Simulation summary

r²SCAN predicts that Ir₄LaGe₂ (space group No. 136) has a C11 of 275 GPa, a C12 of 187 GPa, a C13 of 136 GPa, a C33 of 373 GPa, a C44 of 72.1 GPa and a C66 of 147 GPa. r2SCAN+U gives CuMnPdO4 (space group Imma) a C11 of 256 GPa, a C12 of 112 GPa, a C13 of 123 GPa, a C22 of 254 GPa, a C23 of 136 GPa and a C33 of 227 GPa. r²SCAN predicts that MgBiBaF₇ (space group No. 14) has a C46 of -6.0 GPa. r²SCAN predicts that ordered In₀.₁₂₅Ga₀.₈₇₅N (space group No. 8) has a C11 of 370 GPa, a C12 of 96.5 GPa, a C13 of 97.6 GPa, a C22 of 333 GPa, a C23 of 128 GPa and a C33 of 335 GPa.